{"formula": "rhombohedral SrPuO4", "sg": "R-3m", "case": "substitutional S on the O site (S_O) (4-fold site), 1 in 16", "xc": "DFT-PBEsol", "total spin moment per cell [μB]": 8, "highest spin moment of any atom [μB]": 2.057}
{"formula": "orthorhombic TlBr", "sg": "Cmcm", "case": "neutral Br monovacancy (V_Br), 24-atom cell", "xc": "DFT (LDA)", "remark": "doubtful", "total spin moment per cell [μB]": 0.109, "highest spin moment of any atom [μB]": 0.006}
{"formula": "Sc5In2AlN8", "sg": "C222", "case": "neutral Sc vacancy (site 1 of 4), 48-atom cell", "xc": "DFT-PBEsol", "remark": "doubtful", "total spin moment per cell [μB]": 0.189, "highest spin moment of any atom [μB]": 0.026}
{"formula": "stannite-type CuMn2InSe4", "sg": "I-42m", "case": "Cr substituting for Mn, 1 in 8", "xc": "mBEEF", "total spin moment per cell [μB]": 1, "highest spin moment of any atom [μB]": 4.375}
{"formula": "Mg2GeO4", "sg": "Imma", "case": "Nb substituting for Ge, 1 in 4", "xc": "BEEF-vdW", "total spin moment per cell [μB]": 0.925, "highest spin moment of any atom [μB]": 0.678}
{"formula": "monoclinic V2O5", "sg": "Cc", "case": "neutral O monovacancy (v_O) (site 3 of 5), 28-atom cell", "xc": "DFT-PBEsol", "total spin moment per cell [μB]": 2, "highest spin moment of any atom [μB]": 0.397}
{"formula": "monoclinic YNbO4", "case": "substitutional Gd on the Y site (Gd_Y), 1 in 4", "xc": "DFT (r2SCAN)", "total spin moment per cell [μB]": 7, "highest spin moment of any atom [μB]": 6.751}
{"formula": "orthorhombic Na2NiO2", "sg": "Immm", "case": "substitutional Al on the Ni site (Al_Ni), under -0.5% of biaxial strain in the (100) plane (on the ordered crystal's own axes), 25% Al", "xc": "DFT (r2SCAN)", "total spin moment per cell [μB]": 0.997, "highest spin moment of any atom [μB]": 0.965}
{"formula": "orthorhombic BeSiN2", "sg": "Pna21", "case": "Pd substituting for Be, 1 in 8", "xc": "r²SCAN-L", "total spin moment per cell [μB]": 2, "highest spin moment of any atom [μB]": 1.047}
{"formula": "rhombohedral ScAsO3", "sg": "R3m", "case": "substitutional Sn on the As site (Sn_As), 1 in 7", "xc": "WC", "total spin moment per cell [μB]": 1, "highest spin moment of any atom [μB]": 0.103}
{"formula": "trigonal CsNO2", "sg": "P3_121", "case": "substitutional Ra on the Cs site (Ra_Cs), 1 in 9", "xc": "DFT-PBEsol", "total spin moment per cell [μB]": 1, "highest spin moment of any atom [μB]": 0.054}
{"formula": "enargite-type Cu3PS4", "case": "substitutional I on the S site (I_S) (site 2 of 3), 3.12% I", "xc": "DFT-PBEsol", "total spin moment per cell [μB]": 1, "highest spin moment of any atom [μB]": 0.173}